At the TASK on r²SCAN+rVV10 geometries level, 2H-stacked WS2 (P63/mmc) in which antimony substitutes for 2.08% of the sulfur atoms (impurity density 7.7×10²⁰ cm⁻³) (layered bulk, neutral dopants in a periodic supercell, undoped r2SCAN+rVV10 lattice parameters, without SOC) (remark: not checked against measurements) shows an EV − EF (undoped host with the same number of holes in jellium) of 0.440 eV.
At the TASK on r²SCAN geometries level, InSb (F-43m) with Hg replacing 3.12% of the In atoms (4.5×10²⁰ cm⁻³) (periodic doping, neutral charge state, lattice vectors held at pristine r2SCAN+rVV10 values, SOC off) (remark: not checked against measurements) shows a distance of EF below the VB edge of 0.202 eV and an E_CBM − EF of 0.541 eV.
At the TASK on r²SCAN geometries level, GaAlAs2 (P-4m2) with Be on 6.25% of the Al sites (6.8×10²⁰ cm⁻³) (ordered alloy, periodic array of neutral dopants, at the undoped r2SCAN lattice, no spin-orbit coupling) (remark: not checked against measurements) shows an EV − EF (undoped host with the same number of holes in jellium) of 0.192 eV.
According to DFT-r2SCAN, Si3Ge (P-4m2) with B on 0.521% of the Si sites (1.9×10²⁰ cm⁻³) (ordered alloy, periodic array of neutral dopants, site beside 4 Si, at the undoped r2SCAN lattice, site symmetry -42m, no spin-orbit coupling) (remark: not checked against measurements; another form is close in energy, and other methods may prefer it) has an EV − EF (undoped host with the same number of holes in jellium) of 0.124 eV.